DFT results

Compound	Space group	Case	Functional	Remark	Result
Ca3Cu4Si2	C2/m	-	PET-OMat-S (machine-learned potential)	without LO-TO splitting	maximum zone-center phonon frequency (no LO-TO splitting) 311 cm⁻¹
ordered Mg0.5Cd0.5Se	P3m1	phosphorus substitutional on selenium (P_{Se}) (site 5 of 6), 1 of 24 replaced	PBEsol	doubtful: the moment doesn't fit the electron count, so bands are partly filled on this k-mesh	total spin moment m_s of the cell 0.702 μB; highest spin magnetic moment among all atomic sites 0.273 μB
Lu3Au3Sb4	I-43d	Hf substituting for Lu, 1 in 12	PBEsol	doubtful	ΔE_sub 1.69 eV
TiTaW6	P4/mmm	-	r2SCAN+SOC	-	density of states within about 0.4 eV of the Fermi energy 0.583 states/eV per atom
PdPtSn	P-62m	bismuth substitutional on tin (Bi_{Sn}) (next to 6 Pd and 3 Pt), 1 of 9 replaced	HSE06	-	density of states within about 0.4 eV of the Fermi energy 0.192 states/eV per atom
Be2CuGaS4	I-42m	silicon substitutional on gallium (Si_{Ga}), 1 of 4 replaced	HSE06	-	calculated widest band gap in the vicinity of the Fermi level 2.475 eV; calculated ε(lowest unoccupied) − ε(highest occupied) 0.000 eV
CrIr	P-6m2	(11-20) surface, 9.3 Å film	TM	-	electron work function 4.69 eV
BPSe4	I-4	-	WC	doubtful: it includes the strain energy of another functional's geometry	formation energy per atom -0.06 eV/atom
ordered Cd0.5Hg0.5Se0.5Te0.5	P1	phosphorus substitutional on tellurium (P_{Te}) (site 2 of 3), 1 of 9 replaced	r2SCAN	-	cell parameter a 4.464 angstrom; cell parameter along the b axis 8.979 angstrom; c 9.968 angstrom; average distance from the dopant site to its 4 nearest neighbors 2.496 angstrom; change in average atomic volume -2.058 %
Ag3Al4	R3	neutral aluminum-on-silver antisite (Al_{Ag}), 28-atom host supercell, Al-rich regime	MACE-MPA-0 (machine-learned potential)	-	formation enthalpy 0.17 eV
ordered CuIn0.5Al0.5Se2	I-42m	thallium substitutional on indium (Tl_{In}), 1 of 4 replaced	HSE06	-	calculated widest band gap in the vicinity of the Fermi level 0.812 eV; calculated ε(lowest unoccupied) − ε(highest occupied) 0.812 eV
Fe4Pt2Pd3	C2/m	-	LDA	-	total magnetic moment per atom 1.48 μB per atom
Fe2Co5PtNi4	P-1	-	MACE-MPA-0 (machine-learned potential)	-	alloy formation enthalpy from the P-1 parent compounds FePt3Ni2 and FeCo3Ni2 -3.935 meV/atom
BaCaZn	C2/m	(010) surface, 6.7 Å film	HSE06	-	calculated electronic band gap 0.00 eV
TiCuAl5	R3m	germanium substitutional on aluminum (Ge_{Al}) (site 4 of 5), 1 of 20 replaced	LDA	-	density of states within about 0.4 eV of the Fermi energy 0.572 states/eV per atom
SiSn	P4322	-	PET-OMAD-S (machine-learned potential)	-	mean atomic volume 26.7 Å^3/atom